{"formula": "GaFe2Sc8", "sg": "C2/m", "xc": "r2SCAN", "Drude plasma frequency [eV]": 1.31, "square root of the mean-square Fermi velocity [×10⁵ m/s]": 1.59, "figure of merit ρ_0λ [×10⁻¹⁶ Ω m²]": 49.6, "lowest free-carrier plasma energy [eV]": 1.19, "ω_p,max [eV]": 1.43, "resistivity–mean free path product along the best axis [×10⁻¹⁶ Ω m²]": 45.3}
{"formula": "KCo(SO4)2", "sg": "C2/m", "xc": "r²SCAN+U", "m*_DOS (electrons) [m0]": 8.6, "300 K effective density of conduction-band states N_C [cm^-3]": 6.4e+20, "energy offset of the next same-spin conduction band [eV]": 0.26, "m_h [m0]": 5.5, "m*_DOS,h [m0]": 7.8, "N_V (300 K) [cm^-3]": 5.4e+20}